formula  case  theory  remark  result
MoP(0001) on a NdSF(001) substrate  -  r2SCAN+rVV10  -  shortest distance across the interface 2.39 Å; potential step due to the interface dipole -0.49 eV
P4/mmm K2PdCl4(111) on P3121 Se(10-10)  -  r2SCAN+rVV10 with HSE06 band edges  -  valence-band offset (film minus the substrate) -1.70 eV; conduction-band offset (film minus the substrate) -0.22 eV
largely disordered Ti3La on amorphous HfO2  -  r²SCAN  a learned potential made the glass  metal work function after separation from the dielectric 3.160 eV; unrelaxed work of separation 4.012 J/m²
LiNbO2(0001) on a La4Ti3O12(0001) substrate  -  r2SCAN+rVV10  -  work of separation per unit area 2.32 J/m²; shortest distance across the interface 1.91 Å; potential step due to the interface dipole -1.16 eV
I41md TaP(103) on Ia-3 Lu2O3(110)  -  r2SCAN+rVV10 with HSE06 band edges  this method failed a lab check: a barrier's change between two metals on one substrate  electron injection barrier 2.29 eV; hole injection barrier 3.43 eV
Hf0.6Zr0.4O2/GaN interface  -  r2SCAN with hybrid band edges  a learned potential made the glass; this method failed a lab check: barrier for electrons  conduction band offset (CBO, the insulator relative to the semiconductor) 1.455 eV
R-3m GeSb2Te4(0001) on P63/mmc WSe2(0001)  -  r2SCAN+rVV10  -  work of separation per unit area 0.27 J/m²; shortest distance across the interface 3.69 Å; potential step due to the interface dipole 0.02 eV
K2MgH4(001)/CsH(100) interface  -  r2SCAN+rVV10 with HSE06 band edges  -  valence-band offset (film minus the substrate) -0.28 eV; conduction-band offset (film minus the substrate) 1.10 eV
Cd3Ca gate electrode on Al2O3  -  r2SCAN with HSE06 band edges  a learned potential made the glass; doubtful  hole injection barrier 4.841 eV
Te in place of Ge at the interface of Al(001) on Ge(001)  1.55×10¹⁴ per cm²  HSE06  a lone dopant may differ; an idealized interface; the same calculation in r2SCAN failed its lab check  Φ_Bn 0.38 eV; barrier height for hole injection from the contact 0.37 eV
CuGa2/β-Ga2O3(100) Schottky contact  -  r2SCAN with HSE06 band edges  this method failed its lab check  electron injection barrier 0.34 eV; hole injection barrier 3.84 eV
PtSi(101) deposited on SiGe(110)  -  r2SCAN+rVV10 with HSE06 band edges  this method failed a lab check: a barrier's change between two metals on one substrate  electron injection barrier 0.87 eV; hole injection barrier 0.14 eV